r2SCAN gives Sn$_4$CGe$_3$ (P3m1) ([0001]–[1$\bar{1}$00] shear strain: +3.6%) a mean distance to the nearest neighbour of 2.449 Å, a shortest distance from Ge to its first shell of neighbours of 2.495 Å and a longest distance from Ge to its first shell of neighbours of 2.670 Å.
r2SCAN gives MgAg$_2$SiTeSe$_3$ (Cm) a formation energy of -0.53 eV/atom.